Calculated properties

| crystal | case | method | remark | result |
|---|---|---|---|---|
| clean (001) face of TiSi$_2$ in the C54 structure | surface Ti atom (bonded to 6 Si, and to C of the adsorbate; 0.1 Å above the adsorbate-free surface's top heavy atom) beside reacted Mo(CO)6 (split into C6MoO5 (on Si and Ti) and O (on Si and Ti)), surface coverage 0.64 nm⁻² | RPBE ΔSCF on r2SCAN+rVV10 geometries | its lab check passed, but had no case like this; the thin slab distorts; the surface is metastable, as it has a lower form; its calibration, in a metal, may not carry over; other products may be lower | Ti 2p3/2 core-level binding energy (CLBE, Fermi-level reference, aligned to one measured peak) 454.04 eV |
| hydroxylated anatase TiO$_2$(001) surface (4.7 terminal OH/nm²) | Ti atom (in C3H9O3Ti; bonded to 3 O, and to 2 O of the surface) of the adsorbed product of the step O-H* + Ti(OMe)4 → O-Ti(OMe)3* + MeOH, surface coverage 0.78 nm⁻² | PBEsol ΔSCF on r2SCAN+rVV10 geometries | its lab check passed, but had no case like this; the real surface's full reconstruction is left out; its calibration, in a metal, may not carry over; the product may have lower forms; less sure for a transition metal in a compound | BE(Ti 2p3/2) relative to E$_{vac}$ of the surface prior to adsorption (single-line experimental calibration) 462.66 eV |
| TiN(111), with a full layer of NH in the places of the next N | surface Ti atom (bonded to 3 N, and to O and C of the adsorbate; 0.8 Å above the adsorbate-free surface's top heavy atom) beside intact adsorbed hexafluoroacetylacetone (enol), coverage 1.08 per nm² | PBEsol ΔSCF on r2SCAN+rVV10 geometries | its lab check passed, but had no case like this; an idealized termination; its calibration, in a metal, may not carry over; a bond of the surface opens | Ti 2p3/2 core-level binding energy (CLBE, Fermi-level reference, aligned to one measured peak) 455.18 eV |
| ZnO(10-10) (wurtzite), fluorinated, 11.9 F per square nanometre | Ti atom (in Cl3Ti; bonded to 3 Cl, and to O and F of the surface) of reacted TiCl4 (split into Cl3Ti (on F, O and Zn) and Cl (on Zn)), surface coverage 0.75 nm⁻² | HSE06 ΔSCF on r2SCAN+rVV10 geometries | its lab check passed, but had no case like this; the surface is metastable, as it has a lower form; its calibration, in a metal, may not carry over; other products may be lower; less sure, as electrons probably drifted into a level that the hole pulls down; less sure for a transition metal in a compound | BE(Ti 2p3/2) relative to E$_{vac}$ of the surface prior to adsorption (single-line experimental calibration) 465.26 eV |
| amorphous ZrO2 between TiN(001) electrodes with 5.2 more O per nm² | Ti atom (bonded to 6 N at 1.78 to 2.40 Å; bonded to the added N; in the electrode's outer plane) at N on O's site (2.0 Å into the amorphous ZrO2 from the electrode's outer plane) in a stack | LAK ΔSCF on r2SCAN geometries | atoms' shifts narrowly missed their lab check; one small model of the interface | Ti 2p3/2 XPS peak position in binding energy (E$_F$ = 0, calibrated to one measured peak) 455.45 eV; Ti 2p core-level shift (CLS) referenced to the mean binding energy within the electrode in the absence of the defect 0.49 eV |
| amorphous SiO$_2$ film with TiN(001) top and bottom electrodes and 1.7 × 10¹⁴ cm⁻² of extra oxygen | Ti atom (bonded to 5 N at 2.05 to 2.19 Å and 1 O at 2.17 Å; bonded to the added O; 4.2 Å into the electrode from the electrode's outer plane) at O on N's site (4.2 Å into the electrode from the electrode's outer plane) in a stack | PBEsol ΔSCF on r2SCAN geometries | atoms' shifts narrowly missed their lab check; one small model of the interface | Ti 2p3/2 XPS peak position in binding energy (E$_F$ = 0, calibrated to one measured peak) 455.44 eV; Ti 2p core-level shift (CLS) referenced to the mean binding energy within the electrode in the absence of the defect -0.11 eV; initial-state component of the Ti 2p binding-energy shift, referenced to the average peak position inside the electrode in the defect-free structure -0.03 eV; final-state contribution to the Ti 2p core-level shift relative to the mean line inside the electrode without the defect -0.08 eV |
| amorphous InGaZnO$_4$ with a surface OH density of 6.9 nm⁻² | Ti atom (in C4H13N2OTi; bonded to O and 2 N, and to 2 O of the surface) of the adsorbed product of the step O-Ti(NMe2)3* + H2O → O-Ti(NMe2)2(OH)* + HNMe2 (earlier: Ti(NMe2)4 binds at O-H and loses NMe2 as HNMe2), surface coverage 0.86 nm⁻² | r2SCAN ΔSCF on r2SCAN+rVV10 geometries | its lab check passed, but had no case like this; one small patch, and a learned potential made the glass; the surface is metastable, as it has a lower form; its calibration, in a metal, may not carry over; the product may have lower forms; less sure for a transition metal in a compound | BE(Ti 2p3/2) relative to E$_{vac}$ of the surface prior to adsorption (single-line experimental calibration) 461.48 eV |
| Ir(111), with a quarter layer of O in fcc hollows (2×2) | Ti atom (in I3Ti; bonded to 3 I, and to O and 2 Ir of the surface) of reacted TiI4 (split into I3Ti (on Ir and O) and I (on Ir)), coverage 0.98 per nm² | r2SCAN ΔSCF on r2SCAN+rVV10 geometries | its lab check passed, but had no case like this; its calibration, in a metal, may not carry over; other products may be lower; less sure for a transition metal in a compound | Ti 2p3/2 core-level binding energy (CLBE, Fermi-level reference, aligned to one measured peak) 455.13 eV |
| clean W(110) | Ti atom (in C4H12N2Ti; bonded to 2 N, and to 3 W of the surface) of the adsorbed product of the step Ti(NMe2)3* → Ti(NMe2)2* + NMe2* (earlier: Ti(NMe2)4 dissociates at its bond to NMe2), surface coverage 0.88 nm⁻² | r2SCAN ΔSCF on r2SCAN+rVV10 geometries | its lab check passed, but had no case like this; its calibration, in a metal, may not carry over; the product may have lower forms; less sure for a transition metal in a compound | Ti 2p3/2 core-level binding energy (CLBE, Fermi-level reference, aligned to one measured peak) 454.05 eV |
| clean Ge(100)-p(2×2) surface with asymmetric dimers | Ti atom (in Cl3Ti; bonded to 3 Cl, and to 2 Ge of the surface) of the adsorbed product of the step TiCl4 → TiCl3* + Cl*, surface coverage 0.78 nm⁻² | HSE06 ΔSCF on r2SCAN+rVV10 geometries | its lab check passed, but had no case like this; its calibration, in a metal, may not carry over; the product may have lower forms; less sure, as electrons probably drifted into a level that the hole pulls down; less sure for a transition metal in a compound | BE(Ti 2p3/2) relative to E$_{vac}$ of the surface prior to adsorption (single-line experimental calibration) 460.39 eV |
| clean Ag(111) | Ti atom (in Cl3Ti; bonded to 3 Cl, and to 3 Ag of the surface) of the adsorbed product of the step TiCl4 → TiCl3* + Cl*, surface coverage 0.87 nm⁻² | r2SCAN ΔSCF on r2SCAN+rVV10 geometries | its lab check passed, but had no case like this; its calibration, in a metal, may not carry over; the product may have lower forms; less sure for a transition metal in a compound | Ti 2p3/2 core-level binding energy (CLBE, Fermi-level reference, aligned to one measured peak) 455.32 eV |
| clean Ti(0001) | surface Ti atom (bonded to H and 9 Ti; level with the adsorbate-free surface's top heavy atom; one of 2 alike) beside reacted MeOH (split into CH3O (on Ti) and H (on Ti)), surface coverage 0.84 nm⁻² | RPBE ΔSCF on r2SCAN+rVV10 geometries | its lab check passed, but had no case like this; other products may be lower | Ti 2p3/2 core-level binding energy (CLBE, Fermi-level reference, aligned to one measured peak) 453.69 eV; Ti 2p3/2 binding energy shift relative to the substrate peak -0.05 eV |
| clean Pd(111) | Ti atom (in C6H18N3Ti; bonded to 3 N, and to 3 Pd of the surface) of the adsorbed product of the step Ti(NMe2)4 → Ti(NMe2)3* + NMe2*, surface coverage 0.95 nm⁻² | RPBE ΔSCF on r2SCAN+rVV10 geometries | its lab check passed, but had no case like this; its calibration, in a metal, may not carry over; the product may have lower forms; less sure for a transition metal in a compound | Ti 2p3/2 core-level binding energy (CLBE, Fermi-level reference, aligned to one measured peak) 454.96 eV |